First-principles data

Q: What does r2SCAN give for YHf<sub>2</sub>Nb (space group Pmm2)?
A: The density of states within about 0.2 eV of the Fermi level is 0.861 states/eV per atom and the mean Fermi velocity is 3.048 10⁵ m/s.

Task: estimate the PBE result for NbSiC<sub>2</sub> (space group P3m1).
Answer: density of states within about 0.2 eV of the Fermi level 0.377 states/eV per atom

Q: What does TPSS give for Ti2SiGe (space group Pmmm) (-0.5% biaxial strain in the (001) plane)?
A: The density of states within about 0.2 eV of the Fermi level is 0.578 states/eV per atom.

Q: What does PBEsol give for MoAs (molybdenum monoarsenide) (space group P6<sub>3</sub>/mmc) (fixed MoP cell)?
A: The density of states within about 0.2 eV of the Fermi level is 0.408 states/eV per atom.